Calculated properties

Task: estimate the r2SCAN meta-GGA result for Si on N's site in β-Si3N4 in P63/m (charge -1, C1 but nearly Cs symmetry).
Answer: mean distance from Si to 3 Si neighbours (for the defect's Si) 2.153 Å and net spin moment 0 μB

Task: estimate the PBEsol at r2SCAN's lattice result for a silicon-on-carbon antisite paired with a vanadium dopant on a silicon site in 4H-SiC (4H polytype, charge state +1, C_3v symmetry).
Answer: mean distance from Si to 3 Si neighbours (for the defect's Si) 2.211 Å